At the HSE06@PBE level, a 2D form of SSe3Zr2 shows an electron affinity χ of 5.17 eV. According to r2SCAN meta-GGA, Al2AsGa2N2P (P2, monoclinic) (+0.5% biaxial strain in the (001) plane) (remark: doubtful) has a mean density of states in a window of roughly ±0.2 eV centred on E_F of 0.060 states/eV per atom. At the PET-OMat-S (machine-learned potential) level, Mg14SnSb (Amm2) (-1.6% biaxial strain in the (001) plane) shows a volume of 22.7 Å3/atom. According to PET-MAD-S 1.6+D3(BJ) (machine-learned potential), TiSnSe4 (P3m1) has a bulk modulus of 35 GPa. According to AM05, As5Ba10Br4Cl (R-3m, rhombohedral) has a CBM effective mass of 0.42 m₀. At the r²SCAN+rVV10 level, Nb2Ni8TaTi (R3m, rhombohedral) shows a theoretical energy gap of 0.00 eV. At the PBE+D3(BJ) level, CdO3Si (C2/m, monoclinic) shows an average Cd-site bond length (5 nearest neighbors) of 2.269 angstrom. According to MACE-MPA-0+D3(BJ) (machine-learned potential), O2SbTl (P4mm, tetragonal) has a volume of 19.7 Å3/atom. At the DFT (PBE) level, Hg8S3Se2Te3 (Pm, monoclinic) shows a volume of 31.5 Å3/atom. At the GW (G0W0@PBE) level, AlAs2Ga2P (P3m1, trigonal) (+0.5% biaxial strain in the (0001) plane) shows a theoretical energy gap of 1.42 eV. At the DFT (PBEsol) level, Al2CNZr4 (P-3m1, trigonal) (+2.4% biaxial strain in the (0001) plane, other dimensions held) shows a mean density of states in a window of roughly ±0.2 eV centred on E_F of 0.342 states/eV per atom, a strain-induced change in total energy of 18.30 meV per atom and a mean in-plane stress σ_∥ (positive = tensile) of 7.255 GPa. According to DFT (PBEsol), AsIn3P2 (Cc, monoclinic) (+1% uniaxial strain along [001]) has a theoretical minimum direct energy gap of 0.189 eV. At the DFT (PBEsol) level, C2SiTi (P3m1, trigonal) (+1% uniaxial strain along [0001]) (remark: without LO-TO splitting) shows an ω_max(Γ) of 719 1/cm. At the vdW-DF-C09 level, HfNb2MoSi4 (Pmmm) (at 10 GPa) shows a mean density of states in a window of roughly ±0.2 eV centred on E_F of 0.525 states/eV per atom. According to SevenNet-l3i5 (machine-learned potential), LiAg2 (P2/m) (+1.5% uniaxial strain along [010], other dimensions held) has a wavenumber of the lowest-lying optical phonon at the Brillouin zone centre (negative if imaginary) of 49.21 1/cm. According to PET-OMat-S (machine-learned potential), Co3Fe2Ni3 (R-3m, rhombohedral) has a volume of 11.2 Å3/atom.